OH-terminated amorphous TiO2 (4.1 OH nm⁻²), reaction Ru(acac)2(CO)2 → RuC12H14O6* (in which its C bonds to the surface's O; Ru(acac)2(CO)2 = bis(acetylacetonato)dicarbonylruthenium), supercell area of 1.46 nm² / r²SCAN+rVV10 (remark: one patch of a glass that a learned potential made) / length of the new C-O bond in the product: 1.36 Å
monoclinic HfO2(-111) hydroxylated to 2.3 OH/nm² at terminal sites and 2.3 OH/nm² at bridging sites, reaction Ru(dmbd)(CO)3 → RuC9H10O3* (in which the surface's O-H bond parts; Ru(dmbd)(CO)3 = tricarbonyl(2,3-dimethylbutadiene)ruthenium), supercell area of 1.31 nm² / r²SCAN+rVV10 / length of the new C-O bond in the product: 1.33 Å